LDA run on Cd₂Ge₂P₃Sb in C2 finished: volume = 23.5 Å³ per atom